monoclinic hafnium dioxide in P2_1/c, Lu substituting for Hf, charge 0, spin 1/2, about C1 symmetry, nucleus: O with 2 Hf at 2.01 to 2.03 Å and 1 Lu at 2.24 Å, 2.85 Å from the atom with the most spin by r2SCAN on HSE06 geometries (remark: a lower, rearranged state exists) -> nuclear quadrupole coupling constant of ¹⁷O 1.29 MHz, site spin magnetisation (Voronoi-cell integration) 0.043 electrons
bare Cu(100), ordered monolayer of the sulfonic acid C4H10O3S (R-SO3H → RSO3* + ½ H2, R = butyl), 3.94 molecules per nm², 1 per cell by rev-vdW-DF2 (remark: this kind of calculation missed its lab check) -> height of the monolayer's topmost atom above that of the uncoated surface, excluding hydrogen atoms 6.6 Å
bare α-quartz SiO2(0001) with a siloxane-bridged termination, band of the symmetric Hf-N stretch of N bonded to two C and Hf (mixed with the rock of CH3 bonded to C; one mode per cell) at the reacting site after the step Hf(NEtMe)4 → Hf(NEtMe)3* + NEtMe*, lateral cell size 1.4 nm² by r2SCAN+rVV10 (remark: such values missed their lab check in r2SCAN+rVV10; the product may have lower forms) -> wave number (harmonic) 572 cm^-1, harmonic band position after H → D exchange 497 cm^-1
w-aluminium nitride, pair made of Zr substituting for Al and Ti substituting for Al, charge +1, spin 1/2, about Cs symmetry, nucleus: Al with 4 N at 1.87 to 1.90 Å, 3.16 Å from the atom with the most spin, mean of 2 alike by DD-PBE0 on HSE06 geometries -> ²⁷Al quadrupolar coupling constant 2.16 MHz, site spin magnetisation (Voronoi-cell integration) 0.003 electrons